Computed values

formula; system; functional; remark; Ni-Cl bond length in the transition state (breaking bond) [angstrom]; Bader charge on the adsorbate in the transition state (net) [e]; ZPE correction to the forward barrier [eV]
NiCl dissociation (NiCl* → Ni* + Cl*) on NiSi2(111), Si terminated, at a Ni precoverage of 15.6 per nm²; 1.15 nm² surface supercell; rev-vdW-DF2; the saddle has no imaginary mode on a rigid slab; 3.48; -0.47; -0.01
surface reaction NiCl2(ads) → NiCl(ads) + Cl(ads) on Al/Ni-terminated NiAl(110) initially covered with CH3 at 7.5 per nm²; 0.94 nm² surface supercell; rev-vdW-DF2; "the layer has a lower arrangement that the search missed; the saddle has no imaginary mode on a rigid slab; the layer rearranges into a higher form than its reference, and a lower one may exist; the barrier may be too low, as DFT didn't follow the whole path"; 2.86; -1.51; -0.02